Q: What does HSE06 give for an O atom (bonded to 2 Si at 1.62 to 1.72 Å with an angle of 144°; 3.4 Å from the defect's centre; 1.2 Å into the amorphous SiO2 from the Si/SiO2 interface at the channel's lower face) at a Si dangling bond (backed by three Si) (charge -1; 0.2 Å into the Si from the Si/SiO2 interface at the channel's lower face) in a stack of Si(001)/nitrided SiO₂/HfO₂ stack (remark: one small model of the interface)?
A: The ground-state IAO charge of O is -0.89 e.

Task: estimate the HSE06 result for an O atom (bonded to 2 In at 1.97 to 2.01 Å and 1 Zn at 1.98 Å; 3.7 Å from the defect's centre; 1.0 Å into the amorphous InGaZnO4 from the interface) at an O vacancy with added H (charge +2; spin moment 1 μB; 1.4 Å into the amorphous InGaZnO4 from the interface) in a stack of a-SiO₂/a-InGaZnO₄ stack (remark: one small model of the interface; includes a wider rearrangement of the stack; atoms move off their sites; the passivant doesn't stay bonded at the defect).
Answer: ground-state IAO charge of O -0.97 e

Q: What does HSE06 give for an O atom (bonded to 3 Si at 1.82 to 1.86 Å; 4.2 Å from the defect's centre; 1.0 Å into the amorphous SiO2 from the interface at the Si face (0001) of 4H-SiC) at an O vacancy (charge +2; 3.0 Å into the amorphous SiO2 from the interface at the Si face (0001) of 4H-SiC) in a stack of nitrided SiO₂ on the 4H-SiC{0001} faces (remark: one small model of the interface)?
A: The ground-state IAO charge of O is -0.81 e.

Q: What does HSE06 give for an O atom (bonded to 2 Si at 1.63 Å with an angle of 128°; 3.2 Å from the defect's centre; 2.1 Å into the amorphous SiO2 from the interface) at an O dangling bond (backed by one Si) with Cl in place of the O (charge 0; 4.0 Å into the amorphous SiO2 from the interface) in a stack of SiO₂/Si(001) stack (remark: one small model of the interface)?
A: The ground-state IAO charge of O is -0.91 e.